DFT results

According to r2SCAN+rVV10, triclinic GaLaBa₂Se₅ [P1̄, triclinic] has a dE_g/dP of -76.3 meV/GPa, a computed volume deformation potential of the band gap a_V of 2.73 eV, a computed change in the smallest direct energy gap per unit volumetric strain of 2.63 eV and a B of 35.8 GPa.
At the r2SCAN+rVV10 level, monoclinic Bi₃S₄Cl [C2/m, monoclinic] shows a formation energy from the elements of -0.6 eV atom⁻¹.
According to r²SCAN, orthorhombic Sn₃FeY [Amm2, orthorhombic] has a V/N of 24 Å³/atom.
According to r²SCAN, orthorhombic RuSc₃C₃ [Cmcm, orthorhombic] has a ρλ along the worst axis of 37.6 ×10⁻¹⁶ Ω m² and a current spin polarization of 28 %.
At the HSE level, hexagonal Cr₂AuHS₄ [P6̄m2, hexagonal] shows a computed band gap of 2.2 eV.
According to r2SCAN shifted to the HSE06 gap, tetragonal TaBiSr₂O₆ [P4mm, tetragonal] has a long-wavelength index of refraction of 2.11, a high-frequency dielectric constant of 4.47, a refractive index n (λ = 589 nm) of 2.21, a long-wavelength refractive-index anisotropy of 0.128, an optical birefringence at 589 nm of 0.204 and a constringence of 14.
At the r2SCAN+rVV10 shifted to the HSE06 gap level, monoclinic RuHgBr₆ [C2/m, monoclinic] shows a computed absorption onset energy minus bandgap of 0.16 eV, a photon energy at which the direct absorption coefficient reaches 10 μm⁻¹ of 1.87 eV, an optical absorption coefficient for vertical transitions at a wavelength of 589 nm of 30 per μm and a theoretical maximum power conversion efficiency of a 0.5 μm thick solar cell from direct absorption of 26.8 %.
At the r²SCAN level, orthorhombic ZnAu₅Mg₆ [Immm, orthorhombic] shows a CIELAB lightness L* of 95, a CIE 1976 a* coordinate of 0.00, a CIE b* of 0.00 and a chroma in the CIE L*a*b* colour space of 0.00.
At the r2SCAN+rVV10 shifted to the HSE06 gap level, NaAg2PuBr6 [R-3] shows an ordinary refractive index at 589 nm of 1.90 and a refractive index along the c axis at 589 nm of 1.88.
At the r²SCAN level, tetragonal Ga₄MnHgS₈ [P4̄, tetragonal] shows a principal component of the electric field gradient at the manganese site of 2.47 ×10²¹ V/m², an asymmetry parameter η of the Mn EFG tensor of 0.00, a magnitude of the Mn quadrupole coupling constant of 19.7 MHz and a highest Mn NQR frequency of 5.92 MHz.
According to r²SCAN, tetragonal PdMnHf₄ [P4/mmm, tetragonal] has a number of interstitial electrons per formula unit of 0.40.
At the r²SCAN level, Li4SrAs2 [R-3m] shows a formation energy from the elements of -1.0 eV atom⁻¹.
At the r²SCAN level, Ba2Ag3Al4Ge [P-4m2] shows an average Ba Bader charge of 1.22 e, an average Ag Bader charge of -1.39 e, an average Al Bader charge of 0.78 e and an average Ge Bader charge of -1.36 e.
At the r²SCAN level, tetragonal ZrSr₂F₈ [I4̄2m, tetragonal] shows a Zr 4d PDOS per atom integrated over occupied states of 1.4, a centroid of the occupied Zr 4d PDOS (E_VBM = 0) of -2.55 eV, a F 2p PDOS per atom integrated over occupied states of 5.7 and a centroid of the occupied F 2p PDOS (E_VBM = 0) of -1.25 eV.
At the r2SCAN+rVV10 level, C16H13ClO2 [P21] shows a C 2p PDOS per atom integrated over occupied states of 2.8, a centroid of the occupied C 2p PDOS (E_VBM = 0) of -5.07 eV, a H 1s PDOS per atom integrated over occupied states of 0.7, a centroid of the occupied H 1s PDOS (E_VBM = 0) of -5.91 eV, an O 2p PDOS per atom integrated over occupied states of 4.4 and a centroid of the occupied O 2p PDOS (E_VBM = 0) of -3.83 eV.
According to r²SCAN, RuGa3 [P42/mnm] has an in-plane electron effective mass m*_ab of 1.0 mₑ and an electron effective mass along [001] of 0.63 mₑ.
At the r2SCAN+rVV10 level, trigonal AcCaTlCl₆ [P3̄1c, trigonal] shows a principal component of the electric field gradient at the actinium site of 13.2 ×10²¹ V/m², an asymmetry parameter η of the Ac EFG tensor of 0.00, a principal component of the electric field gradient at the chlorine site of -3.03 ×10²¹ V/m², an asymmetry parameter η of the Cl EFG tensor of 0.18, a magnitude of the Cl quadrupole coupling constant of 5.98 MHz and a highest Cl NQR frequency of 3.01 MHz.
According to r2SCAN shifted to the HSE06 gap, orthorhombic AuKO₂ [Cmcm, orthorhombic] has a photon energy at which the direct absorption coefficient reaches 1 μm⁻¹ of 4.32 eV, a computed absorption onset energy minus bandgap of 1.09 eV, a photon energy at which the direct absorption coefficient reaches 10 μm⁻¹ of 4.58 eV, an optical absorption coefficient for vertical transitions at a wavelength of 589 nm of 0.00 per μm and a theoretical maximum power conversion efficiency of a 0.5 μm thick solar cell from direct absorption of 0.1 %.
At the r²SCAN level, Y4Co3 [R-3m] shows an Y 4d PDOS per atom integrated over occupied states of 2.2, a DOS-weighted average of E − E_F over occupied Y 4d states of -1.51 eV, a Co 3d PDOS per atom integrated over occupied states of 7.9 and a DOS-weighted average of E − E_F over occupied Co 3d states of -1.62 eV.
At the r²SCAN level, Pd4AgZn5 [P4/mmm] shows an unscreened intraband plasma energy of 7.20 eV, a minimum Drude plasma frequency over polarization directions of 6.49 eV, a LSPR quality factor −ε′/ε″ (λ = 633 nm) of 1.3, a solar absorptance of an opaque sample of 27 %, a luminous transmittance T_lum for a 10 nm thin film of 45 % and a width of the hyperbolic frequency range of 0.00 eV.
At the r2SCAN+rVV10 level, tetragonal Cu₂Cr₂As₃O [P4/nmm, tetragonal] shows a formation energy from the elements of -0.4 eV atom⁻¹.
According to r2SCAN+rVV10, orthorhombic Sn₃MgCl₈ [C222, orthorhombic] has an effective mass of holes in the c direction of 0.19 mₑ, an effective mass of holes in the a direction of 0.21 mₑ and a m*_h,b of 12 mₑ.
At the HSE level, monoclinic CuSrSbSe₃ [P2₁/m, monoclinic] shows a computed direct band gap of 1.44 eV, a computed band gap including spin-orbit coupling of 1.29 eV and a computed direct band gap with SOC of 1.32 eV.
At the r²SCAN level, PbO2 [Pnma] shows an ε″ (interband, 3 eV) of 4.1 and an ε″ (interband, 5 eV) of 3.0.
At the r²SCAN level, Sr6Au5Bi [Cmmm] shows a CIELAB lightness L* of 77, a CIE 1976 a* coordinate of -1, a CIE b* of 15 and a chroma in the CIE L*a*b* colour space of 15.
At the r²SCAN level, NaCeVO5 [C2/c] shows a mean Na Bader volume of 9.9 Å³, a mean Ce Bader volume of 16.0 Å³, a mean V Bader volume of 7.6 Å³ and a mean O Bader volume of 18.0 Å³.
At the r²SCAN level, tetragonal ErSF [P4/nmm, tetragonal] shows an elastic stiffness constant C11 of 205 GPa, an elastic stiffness constant C12 of 84.0 GPa, an elastic stiffness constant C13 of 82.7 GPa, an elastic stiffness constant C33 of 188 GPa, an elastic stiffness constant C44 of 64.3 GPa and an elastic stiffness constant C66 of 88.7 GPa.
At the r2SCAN shifted to the HSE06 gap level, triclinic TcRbO₃ [P1̄, triclinic] shows a refractive index at 589 nm in a direction 41° from the b axis of 1.81, a refractive index (589 nm, 21° from c) of 2.03 and a principal refractive index at 589 nm (24° from a) of 2.64.
At the r2SCAN+rVV10 level, monoclinic C₂H₆ClNO₄S₂ [P2₁/c, monoclinic] shows an energy separation ΔE to the next valence band of 0.00 eV.
At the r²SCAN level, monoclinic FeCrSc [C2/m, monoclinic] shows a J_s of 0.40 T and a DOS spin polarization at E_F of -39 %.
According to r2SCAN+rVV10, tetragonal NbTaCu₆Te₈ [P4̄m2, tetragonal] has a conduction-band effective mass of 1.10 mₑ.
At the r2SCAN+U level, monoclinic MoNaF₆ [C2/m, monoclinic] shows a mean combined spin moment of each Mo atom and the polarization it induces of 1 μB.